First-principles data

Zr4CN (I-4m2) / DFT-PBEsol (remark: without LO-TO splitting) / highest phonon wavenumber at q = 0 (without LO–TO splitting) 568 1/cm
Cd4PbTeSe4 (Cm) / DFT (LDA) / V/N 30 Å³ per atom
CuAg2PSe4 (I-4) / GAM (remark: doubtful) / orientationally averaged effective hole mass (harmonic average) 0.924 m_0
CdSrBaSb2 (Cm) / DFT-HSE06 / theoretical density 5.316 g/cm³ / ⟨d_NN⟩ 3.094 Å / cell length a 18.16 Å / lattice constant b 4.841 Å / unit-cell edge length c 8.258 Å / ∠(a, c) of the conventional cell 90.90 deg